Al on Zr's site next to Ta on Hf's site in HfZrO4 in Pc (polar orthorhombic phase, Hf and Zr in alternate (001) planes, charge +1, spin 1/2, about C1 symmetry, nucleus: Zr with 7 O at 2.04 to 2.30 Å, 3.67 Å from the atom with the most spin) was studied in PBEsol on HSE06 geometries (remark: not checked against measurements; a lower, rearranged state exists; the sign means little, as η is near 1), where its e²qQ/h (⁹¹Zr) equals -18.5 MHz.
Within DD-PBE0 on HSE06 geometries, the complex formed by a C substitutional on O and an Y substitutional on Zr in monoclinic ZrO2 in No. 14 (charge 0, spin 1/2, on the O site with 3 Zr at a mean 2.09 Å, about C1 symmetry, nucleus: Zr with 6 O at 2.09 to 2.31 Å and 1 C at 2.25 Å, 2.25 Å from the atom with the most spin) is found to have an e²qQ/h (⁹¹Zr) of -28.7 MHz and a N↑ − N↓ in the atom's Voronoi cell of 0.017 electrons.